| Compound | Theory | Remark | Migration barrier of the Zn_Ru–V_Ru complex in the [1-210] direction [eV] | Migration barrier of the Zn_Ru–V_Ru complex in the [10-1-2] direction [eV] |
|---|---|---|---|---|
| Zn grain-boundary diffusion in the (10-11)[1-210] symmetric tilt GB of HCP Ru | r²SCAN | this method missed its lab check | 1.87 | 2.54 |